formula	symmetry	system	functional	remark	result
AgCuSi2Sr	I-4m2	Cd dopant on an Ag site (Cd_Ag), 1 in 5	DFT-LDA	doubtful: it includes the strain energy of another functional's geometry	substitutional energy 0.23 eV
Ag4Al3Cu (110)	P2/m	12.3 Å film	GGA-PBEsol	-	calculated electronic band gap 0.00 eV